DFT results

Q: What does HSE06 hybrid DFT give for a neutral V$_\text{Li}$ center (4-fold site) in dilithium sulfide (Pnma, no. 62) (48-atom cell)?
A: The computed widest gap near the Fermi level is 4.913 eV and the computed gap between filled and empty levels is 0.000 eV.

Task: estimate the DFT-LDA result for Y$_{5}$SiSe$_{5}$ (100) (C2/m, no. 12) (12.1 Å film).
Answer: density of states within about 0.2 eV of the Fermi level 0.295 states/eV per atom

Task: estimate the r2SCAN+rVV10 result for mu-Nb$_{7}$Fe$_{6}$ (10$\bar{1}$1) (12.6 Å film).
Answer: net magnetic moment 1.06 μB per atom

Task: estimate the r2SCAN meta-GGA result for the (001) surface of IrAl3 (Cmcm) (16.9 Å film).
Answer: surface energy 1.94 J/m²

Task: estimate the r2SCAN meta-GGA result for Nb$_{4}$Pt (100) (C2/m, no. 12) (13.2 Å film).
Answer: mean distance to the nearest neighbour 2.719 Å, distance between the film's outermost nuclei 11.82 Å and shortest distance between two atoms 2.643 Å

Task: estimate the DFT-LDA result for a Te$_\text{Br}$ center in Pb$_{2}$As$_{3}$O$_{6}$Br (P2$_{1}$/m, no. 11) (1 in 4).
Answer: net spin moment of the cell 0.999 μB and largest spin moment on one atom 0.365 μB

Task: estimate the DFT-LDA result for Sc$_{2}$Mn$_{3}$Al (R$\bar{3}$m, no. 166).
Answer: density of states within about 0.4 eV of the Fermi level 1.056 states/eV per atom

Q: What does HISS give for the (10-10) surface of Au5Sn (R32) (8.8 Å film) (remark: doubtful: it includes the strain energy of another functional's geometry)?
A: The surface energy is 0.82 J/m².

Q: What does HSE06 hybrid DFT give for a neutral V$_\text{Y}$ center (next to 4 Cu, 3 Ga and 1 Zn) in Y$_{4}$Cu$_{2}$ZnGa (R$\bar{3}$m, no. 166) (32-atom cell, from the pure elements) (remark: doubtful: it includes the strain energy of another functional's geometry)?
A: The formation energy is 2.38 eV.

Q: What does r2SCAN meta-GGA give for AuO (C2/c, no. 15)?
A: The density of states within about 0.4 eV of the Fermi level is 0.200 states/eV per atom.

Task: estimate the HSE06 hybrid DFT result for a neutral Sb-on-In antisite (next to 4 Sb) in In3Ga2P2Sb3 (Cm) (30-atom cell).
Answer: computed gap between filled and empty levels 0.000 eV

Q: What does HSE06 hybrid DFT give for Ru$_{3}$Co$_{2}$RhAl$_{6}$ (Cmmm, no. 65)?
A: The computed band gap is 0.00 eV.

Task: estimate the r2SCAN meta-GGA result for an O$_\text{N}$ center (site 3 of 3) in Ti$_{4}$Nb$_{2}$CN$_{5}$ (C2/m, no. 12) (1 in 15).
Answer: substitution energy -1.73 eV

Task: estimate the vdW-DF-C09 result for HfZn$_{8}$ (100) (I4/mmm, no. 139) (8.3 Å film).
Answer: surface energy 1.71 J/m²

Task: estimate the DFT (PBEsol) result for the (101) surface of Ti2Ni2Ga (P4/mbm) (9.6 Å film).
Answer: density of states within about 0.2 eV of the Fermi level 0.786 states/eV per atom

Q: What does HSE06 hybrid DFT give for LaZr$_{2}$Ga$_{2}$ (100) (I4/mmm, no. 139) (4.3 Å film)?
A: The computed band gap is 0.00 eV.

Task: estimate the MS2 result for a Ca$_\text{Na}$ center in NaAgF$_{4}$ (Fmmm, no. 69) (1 in 4).
Answer: computed widest gap near the Fermi level 3.554 eV and computed gap between filled and empty levels 0.000 eV

Q: What does DFT (PBEsol) give for Tl$_{2}$WCl$_{4}$Br$_{2}$ (001) (C2/m, no. 12) (11.4 Å film)?
A: The surface energy is 0.06 J/m².

Task: estimate the EAM (force field) result for the (11-20) surface of NiCu3Al (R3m) (7.8 Å film).
Answer: surface energy 1.60 J/m²

Task: estimate the MACE-MPA-0 (machine-learned potential) result for a S$_\text{O}$ center (site 5 of 5) in YPS (P2$_{1}$/m, no. 11) (1 in 28).
Answer: substitution energy 3.84 eV

Task: estimate the DFT-LDA result for a Mo$_\text{Zr}$ center in baddeleyite (zirconium(IV) oxide) (1 in 8).
Answer: net spin moment of the cell 0.000 μB and largest spin moment on one atom 0.000 μB

Q: What does DFT (PBEsol) give for Au$_{3}$GaSn (100) (P2$_{1}$/m, no. 11) (10.9 Å film)?
A: The work function is 4.54 eV.

Q: What does GW (G0W0@r2SCAN) give for LaBiO$_{3}$ (R$\bar{3}$, no. 148)?
A: The computed widest gap near the Fermi level is 4.057 eV and the computed gap between filled and empty levels is 4.057 eV.

Task: estimate the DFT (PBEsol) result for a (001)-oriented film of Au$_{2}$Cu$_{3}$ (about 15 Å thick, with Li for the outermost Au).
Answer: work function 2.99 eV

Task: estimate the r2SCAN+D3(BJ) result for Pd$_{4}$Cu (110) (I4/mmm, no. 139) (3.9 Å film) (remark: doubtful).
Answer: density of states within about 0.2 eV of the Fermi level 1.673 states/eV per atom

Q: What does TASK give for IrInO$_{4}$ (001) (P2$_{1}$/c, no. 14) (10.5 Å film)?
A: The density of states within about 0.2 eV of the Fermi level is 0.374 states/eV per atom.

Task: estimate the mBEEF result for the (100) surface of MoPt3 (I4/mmm) (7.7 Å film) (remark: doubtful: it includes the strain energy of another functional's geometry).
Answer: surface energy 2.46 J/m²

Task: estimate the r2SCANh result for MoO3-II (P21/m).
Answer: computed widest gap near the Fermi level 3.092 eV and computed gap between filled and empty levels 3.092 eV
In experiments on MoO3 (Pnma), the optical gap is 3.05 eV (direct edge, optical spectra).

Task: estimate the EAM (force field) result for ZrTi3Pd12 (P-3m1).
Answer: volume 16.1 Å³ per atom

Q: What does SCAN+rVV10 give for KVCl$_{6}$ (110) (F$\bar{4}$3m, no. 216) (17.0 Å film)?
A: The ionization potential is 7.56 eV.

Task: estimate the WC result for Ta$_{3}$Nb$_{4}$CN$_{6}$ (P3m1, no. 156).
Answer: density of states within about 0.4 eV of the Fermi level 0.273 states/eV per atom

Task: estimate the r2SCAN meta-GGA result for Rh substituting for Al (6-fold site) in delta-Pd2Al3 (P-3m1) (1 in 27).
Answer: substitution energy 2.37 eV